Task: estimate the GGA-PBEsol result for Ir4 Sc3 Zn1 [R-3m].
Answer: ΔEf -0.79 eV/atom